When Pd (Fd-3m) is calculated with DFT (PBEsol) (remark: without LO-TO splitting), the highest Γ-point phonon frequency is 360 1/cm. We ran HSE06@PBE on a sheet of Sb2STe2 (+1.5% biaxial strain in its plane) (remark: doubtful: the k-points may have missed a band edge, or a crossing of bands) and found that its calculated E_gap is 1.19 eV.